transition-state theory on optB88-vdW//r2SCAN+rVV10 run on methyl-terminated amorphous SiO2 with residual OH (2.8 Si-CH3 and 1.4 OH per nm²), a model of SiOCH, MoOF4 adsorbed, 1.45 nm² surface unit cell (remark: not checked against measurements; one patch of a glass that a learned potential made; the slab may have a lower form) finished: Arrhenius desorption activation energy of the intact molecule at 250 °C = 0.77 eV, decadic logarithm of the molecular desorption rate constant in s⁻¹ at 150 °C = 7.9, decadic logarithm of the molecular desorption rate constant in s⁻¹ at 250 °C = 9.6, decadic logarithm of the molecular desorption rate constant in s⁻¹ at 350 °C = 10.8, decadic logarithm of the molecular desorption rate constant in s⁻¹ at 450 °C = 11.7